Computed values

HSEsol predicts that Nb5CrMn4 [P4/mmm] has a magnetic moment per atom of 0.10 μB/atom.